We ran HSE06 hybrid DFT on Ca4Y4Mn2Fe3Zr3O24 in Cc, No. 9 and found that its mean AM spin splitting at the HSE06 level is 0.110 eV.
We ran a study of an altermagnet's splitting in HSE06 (with r2SCAN+U's k-mesh correction) on CoIBr in Cc, No. 9 (remark: from a coarse k-mesh) and found that its mean AM spin splitting at the HSE06 level is 0.066 eV.
When Sr2Co2O5 in Pnma is calculated with HSE06 hybrid DFT, the mean AM spin splitting at the HSE06 level is 0.018 eV.
We ran a study of an altermagnet's splitting in HSE06 (with r2SCAN+U's k-mesh correction) on CoBrCl in I212121, No. 24 (remark: from a coarse k-mesh) and found that its mean AM spin splitting at the HSE06 level is 0.062 eV.
We ran HSE06 hybrid DFT on RuSbO4 in I41md, No. 109 and found that its mean AM spin splitting at the HSE06 level is 0.093 eV.
We ran a test of r2SCAN's magnetic order (no splitting calculated) on Sr2AlRu2VO10 in C2, No. 5 and found that its mean AM spin splitting at the HSE06 level is 0.000 eV.
We ran a test of r2SCAN+rVV10's magnetic order (no splitting calculated) on MnFeXeF8 in P2/m, No. 10 and found that its mean AM spin splitting at the HSE06 level is 0.000 eV.
When CaFeVO5 in C2/c, No. 15 is calculated with HSE06 hybrid DFT, the mean AM spin splitting at the HSE06 level is 0.029 eV.